First-principles data

formula, symmetry, system, functional, remark, enthalpy of formation [eV atom⁻¹]
ZrCu2Pb intermetallic, P6_3/mmc, -, DFT-LDA, doubtful: it includes the strain energy of another functional's geometry, -0.12
Hf3Ti3CoSeS, P-6, -, GGA-PBEsol, -, -0.81
CdMg4S2Se3, Imm2, -, PET-OMAD-S (machine-learned potential), -, -1.15
In3AsSb2, P-3m1, "P3m1 chemical order, 17% hetero-pairs", MS-PBEl, doubtful: it includes the strain energy of another functional's geometry, -0.01
Ba2ZrSnO6 (barium zirconium tin oxide), P4/mmm, -, SevenNet-l3i5 (machine-learned potential), -, -2.73
Sn2CdBr6 (tin cadmium bromide), P-31m, -, MACE-MPA-0 (machine-learned potential), doubtful: it includes the strain energy of another functional's geometry, -0.95
Pd4In intermetallic, Imma, -, DFT-LDA, doubtful: it includes the strain energy of another functional's geometry, -0.29
MoTlOF2, Imma, "ordered, space group Imma", BLYP, doubtful: it includes the strain energy of another functional's geometry, -1.83
La3Ta2N5O2, I4/mmm, -, MACE-MPA-0 (machine-learned potential), -, -1.99
PbVO3 (lead vanadium oxide), P4/mmm, -, r2SCAN+rVV10, -, -2.14
FePSe, Immm, -, r²SCAN, doubtful: it includes the strain energy of another functional's geometry, 0.13
Nb3Co4Ge4, Immm, -, r²SCAN, -, -0.30
SnClI, Pnma, -, r2SCAN+rVV10, -, -1.01
Ta8N (tantalum nitride), P4_2/mnm, -, optB86b-vdW, doubtful: it includes the strain energy of another functional's geometry, -0.33
HgBe7S5Se3, P3m1, -, r2SCAN+rVV10, -, -0.96
Tl4AsP3S8Se8, C2, -, r²SCAN, -, -0.20
Cr3AlB4 (chromium aluminum boride), Pmmm, -, PET-OMat-S (machine-learned potential), -, -0.43
InAl2As3 (indium aluminum arsenide), Cc, -, HSE, -, -0.55
RbHSe, P21/m, -, RPA@r2SCAN, doubtful: it includes the strain energy of another functional's geometry, -0.83
TiCoNi2 intermetallic, P4/mmm, -, SevenNet-0 (machine-learned potential), -, -0.40
W4IrRhAl6 intermetallic, P-3m1, -, DFT-LDA, doubtful: it includes the strain energy of another functional's geometry, -0.33
Ti2MnAu2CoAl2, P-4m2, -, GGA-PBEsol, doubtful, -0.38
MgAg5 intermetallic, P-62m, -, DFT-LDA, doubtful: it includes the strain energy of another functional's geometry, -0.10
MgCd5Se2Te4, P3m1, -, HSE, -, -0.70
TiV3W8 intermetallic, P-4m2, -, DFT-LDA, doubtful: it includes the strain energy of another functional's geometry, 0.38
Nb2InO6, C2/m, -, SevenNet-0 (machine-learned potential), -, -2.26
AgRh2CoAl4 intermetallic, R-3m, -, GGA-PBEsol, -, -0.65
Sc2GeO4, Fd-3m, -, DFT-LDA, doubtful: it includes the strain energy of another functional's geometry, -3.03
Ru2IrO6 (ruthenium iridium oxide), P-3m1, -, HSE, doubtful: it includes the strain energy of another functional's geometry, -0.69
YbPo, Fm-3m, -, r²SCAN, doubtful, -1.50
Ti5Ni6Al intermetallic, Immm, -, GGA-PBEsol, -, -0.44
LaY2ScP4 (lanthanum yttrium scandium phosphide), Imma, -, PET-OMAD-S (machine-learned potential), -, -1.51